DFT results

formula  space group  theory  remark  ΔHf [eV/atom]  experimental value
CsHf2N3  P-3m1  DFT-PBEsol  -  -1.45  -
trigonal ZrIn2Cl6  P-3m1  SevenNet-l3i5 (machine-learned potential)  -  -1.43  -
tetragonal Pt7PdSi4  I-42m  DFT-PBEsol  -  -0.75  -
monoclinic NbAlO4  -  vdW-DF-cx  doubtful: it includes the strain energy of another functional's geometry  -2.99  -
CaZn2PBr3  Pm  WC  -  -1.04  -
trigonal Sn2AuAg3  P-3m1  AM05  -  0.02  -
cubic PdYAs  F-43m  PET-OMAD-S+D3(BJ) (machine-learned potential)  -  -1.11  -
trigonal ZnHgCd4Te6  P3m1  optB88-vdW  doubtful: it includes the strain energy of another functional's geometry  -0.34  -
tetragonal PbZnCu2S4  I-42m  DFT-r2SCAN  -  -0.49  -
HfTi2SnC4  P3m1  DFT-r2SCAN  -  -0.16  -
monoclinic WScCa2O6  C2/m  DFT-HSE06  -  -2.90  -
tetragonal ScY2CdC  P4/mmm  DFT-HSE06  -  -0.51  -
tetragonal Ta2AsPO10  P-4m2  r²SCAN+D3(BJ)  doubtful: it includes the strain energy of another functional's geometry  -2.50  -
BePbSn2Te4  P2/m  DFT-r2SCAN  -  -0.13  -
tetragonal Sn2ZrHfAs2  P4mm  DFT-r2SCAN  -  -0.56  -
AgHg2BSe3S  Pmn21  DFT-r2SCAN  -  -0.23  -
NiCoS2  P-4m2  SOGGA  not the ground state; doubtful: it includes the strain energy of another functional's geometry  -0.38  -
tetragonal AlGa2BAs4  P-42m  DFT-PBEsol  -  -0.16  -
rhombohedral Ga4BNP4  R3m  TM  doubtful: it includes the strain energy of another functional's geometry  -0.17  -
hexagonal HfN  P63/mmc  DFT-r2SCAN  -  -1.97  HfN (cubic, Fm-3m): formation enthalpy = -88.24 kcal/mol, or -1.913 eV/atom
tetragonal CuPtBaGe2  I-4m2  PET-OMAD-S (machine-learned potential)  -  -0.53  -
rhombohedral BiLa6Se12  R-3  DFT-r2SCAN  -  -1.81  -
cubic LaC  I-43m  DFT-r2SCAN  -  0.50  -
In2GaAl2P5  R3m  r²SCAN+D3(BJ)-ATM  -  -0.51  -
rhombohedral MnCr3Ta2  R-3m  AM05  doubtful: it includes the strain energy of another functional's geometry  -0.15  -
monoclinic ZnMg2SSeTe  C2  DFT-PBEsol  -  -0.95  -
Mg2Zn5STe6  R3m  DFT (LDA)  -  -0.46  -
Pb6Se5Te  C2/m  PET-OMAD-S (machine-learned potential)  -  -0.50  -
trigonal Mg2Cs2Si2O7  P-31m  TM  -  -2.50  -
tetragonal NiLaGe2Si  I4mm  r²SCAN+rVV10  -  -0.67  -
tetragonal Cr2YSiP  I4mm  DFT-HSE06  not the ground state; doubtful  -0.60  -
rhombohedral Al4In3P3As4  R3m  DFT-r2SCAN  -  -0.52  -